Mn2Fe2Ni (I4mm, tetragonal), +1% uniaxial strain along [001], other dimensions held
functional: SevenNet-0 (machine-learned potential)
remark: without LO-TO splitting
highest Γ-point phonon frequency: 406 cm^-1

ordered Ba0.5Sr0.5 (Fd-3m, cubic)
functional: GGA-PBEsol
remark: doubtful
unscreened plasma energy averaged over polarisation directions: 2.336 eV